With LAK with a full core hole on r2SCAN geometries, we obtain for an O atom (neighbours Ga at 1.83 Å (which has 4 O), Zn at 2.07 Å (4 O), In at 2.19 Å (5 O), In at 2.40 Å (6 O)) in InGaZnO₄ (amorphous, quench rate = 270 K/ps) (defect-free cell from quench 2, reconstructed into a lower-energy geometry, 1 eV spectral smearing, energy scale anchored to the experimental peak of ZnO) (remark: not checked against measurements; a learned potential made the glass) an O K-edge absorption cross section at the 1st of 2 peaks of 1.07 Mb and an O K-edge XANES peak height (absolute cross section, 2nd of 2 peaks) of 0.85 Mb.